At the hybrid DFT (HSE06) level, magnesium replacing calcium (Mg_{Ca}) (site 2 of 2) in two-layer pseudowollastonite (CaSiO₃) in C2/c (substituted fraction x = 1/6) shows a substitution energy of 1.8 eV.
At the r²SCAN+D3(BJ) level, chlorine replacing selenium (Cl_{Se}) (next to 3 Zr) in ZrPtSe₂Te₂ in P3m1 (substituted fraction x = 1/8) shows a substitution energy of -0.4 eV.
At the r²SCAN+D3(BJ)+SOC level, In substituting for Y in BaYSe2F in P4/mmm (1 in 8) (remark: doubtful: it includes the strain energy of another functional's geometry) shows a substitution energy of 4.7 eV.
According to AM05, B substituting for C in Mg2Rh6C in Fm-3m (1 in 4) (remark: doubtful: it includes the strain energy of another functional's geometry) has a substitution energy of -0.6 eV.
According to DFT (LDA), lead replacing indium (Pb_{In}) in LaNi₂In in Pmma (substituted fraction x = 1/8) (remark: doubtful: it includes the strain energy of another functional's geometry) has a substitution energy of 0.2 eV.
At the DFT (PBEsol) level, silver replacing ruthenium (Ag_{Ru}) in TbRuGa₃ in Pm3̄m (substituted fraction x = 1/6) (remark: doubtful) shows a substitution energy of 0.9 eV.
At the DFT (LDA) level, silver replacing titanium (Ag_{Ti}) in Ti₄O₅ in I4/m (substituted fraction x = 1/16) (remark: doubtful: it includes the strain energy of another functional's geometry) shows a substitution energy of 5.5 eV.
At the r²SCAN+SOC level, gold replacing aluminum (Au_{Al}) in A15 Nb₃Al (substituted fraction x = 1/8) shows a substitution energy of -0.1 eV.
At the rMS-RPBEl level, tungsten replacing platinum (W_{Pt}) in L12-ordered Fe₃Pt (substituted fraction x = 1/8) (remark: doubtful: it includes the strain energy of another functional's geometry) shows a substitution energy of 2.0 eV.
According to DFT (LDA), Sb substituting for Sn in Mn3GeSn2 in P6/mmm (1 in 12) (remark: doubtful: it includes the strain energy of another functional's geometry) has a substitution energy of 0.1 eV.
According to DFT (r2SCAN), rhenium replacing iron (Re_{Fe}) in Be₄FeSi in F4̄3m (substituted fraction x = 1/8) has a substitution energy of 0.1 eV.
According to MACE-MPA-0 (machine-learned potential), titanium replacing silicon (Ti_{Si}) in MgSiO₃ ilmenite (substituted fraction x = 1/14) has a substitution energy of -0.8 eV.
At the SCAN+rVV10 level, potassium replacing lanthanum (K_{La}) in LaPd₄Se₂ in P4₂/mnm (substituted fraction x = 1/4) (remark: doubtful: it includes the strain energy of another functional's geometry) shows a substitution energy of 2.7 eV.
According to DFT (PBEsol), niobium replacing tungsten (Nb_{W}) in Zr₃WN₆ in Cmc2₁ (substituted fraction x = 1/4) has a substitution energy of 0.5 eV.
At the r²SCAN+rVV10 level, antimony replacing tellurium (Sb_{Te}) (9-fold site) in WSnS₂Te₂ in Cm (substituted fraction x = 1/12) (remark: doubtful) shows a substitution energy of 0.3 eV.
At the r²SCAN+rVV10 level, Cr substituting for V in tetragonal scheelite BiVO4 in I41/a (1 in 4) shows a substitution energy of 2.6 eV.
According to r²SCAN+SOC, titanium replacing niobium (Ti_{Nb}) in ZrNbRuC in P6̄m2 (substituted fraction x = 1/8) (remark: doubtful: it includes the strain energy of another functional's geometry) has a substitution energy of -0.5 eV.
According to BEEF-vdW, nickel replacing palladium (Ni_{Pd}) in W₂Ir₉Pd in P4/mmm (substituted fraction x = 1/4) has a substitution energy of -0.2 eV.
According to DFT (r2SCAN), Na substituting for Pt (site 3 of 3) in Pt3Al in P4/mbm (1 in 24) (remark: doubtful: a label or description may not fit the structure that was computed) has a substitution energy of 0.9 eV.
According to DFT (r2SCAN), palladium replacing niobium (Pd_{Nb}) in CrB-type NbB (substituted fraction x = 1/14) has a substitution energy of 2.7 eV.
According to vdW-DF2, nitrogen replacing carbon (N_{C}) in Zr₃V₃C in Fd3̄m (substituted fraction x = 1/4) (remark: doubtful: it includes the strain energy of another functional's geometry) has a substitution energy of -2.4 eV.
At the DFT (LDA) level, phosphorus replacing antimony (P_{Sb}) in GaAl₅As₅Sb in P3m1 (substituted fraction x = 1/4) (remark: doubtful: it includes the strain energy of another functional's geometry) shows a substitution energy of -1.1 eV.
At the hybrid DFT (HSE06) level, substitutional K on the Rb site (next to 1 S and 5 Se) in Rb₂Sb₂SSe₃ in No. 1 (1 out of 8) shows a substitution energy of 0.0 eV.
According to DFT (PBEsol), P substituting for O (site 7 of 9) in La2W2O9 in P-1 (1 in 18) has a substitution energy of 6.2 eV.